DFT results

## Ba₂SrRuO₆ (space group I4/m), evaluated at temperature T = 300 K
DFT (r2SCAN) results
median free path ℓ of the phonons that carry heat: 2.0 nm
median group speed of heat-conducting phonon modes: 2.1 km s⁻¹
median τph (heat carriers): 1.2 ps

## La₂CuP₂O (space group C2/m)
DFT (r2SCAN) results
energy above the convex hull: 0.0 meV atom⁻¹
E_coh: 5.51 eV atom⁻¹
ρ: 5.75 g/cc

## ReCl₃ (space group R3̄m)
r²SCAN+rVV10 results
remark: without LO-TO splitting
highest Γ-point phonon frequency: 388 1/cm

## BiCuOSe (space group P4/nmm)
DFT (r2SCAN) results
mean on-site interatomic force constant (IFC) for Bi: 124 N/m
mean on-site interatomic force constant (IFC) for Cu: 38 N/m
mean on-site interatomic force constant (IFC) for O: 119 N/m
mean on-site interatomic force constant (IFC) for Se: 90 N/m

## (O₂)BiF₆ (space group P1̄)
r²SCAN+rVV10 and HSE06 results
electronic dielectric constant: 2.72
phonon contribution to the static permittivity: 4.80
n: 1.65
birefringence: 0.301
electronic zero-frequency reflectivity R(0): 0.060
electronic polarizability: 10.5 Å³ per formula unit

## La₂MnTiO₆ (space group P2₁/c)
r²SCAN+U results
largest phonon frequency in the Brillouin zone: 673 1/cm
centroid of the phonon DOS: 302 1/cm
TD derived from the average phonon frequency: 580 K
largest phonon band gap: 43 1/cm
ZPE: 56.2 meV atom⁻¹
specific heat cv at 298 K: 0.428 J/g·K

## wurtzite MgTe, conduction-band electrons
HSE06+SOC results
largest ratio of power factor to scattering time at 300 K with a thermopower of at least 100 μV/K in magnitude: 1.7 ×10¹⁰ W/(m K² s)

## CuIn₃P₂Te₂ (space group P4̄m2), evaluated at temperature T = 300 K
r²SCAN+rVV10 results
median free path ℓ of the phonons that carry heat: 100 nm
median group speed of heat-conducting phonon modes: 1.9 km s⁻¹
median τph (heat carriers): 55 ps